## ordered PbSe0.25S0.75 (R-3m, no. 166)
r2SCAN+rVV10 results
V/N: 26.9 Å³ per atom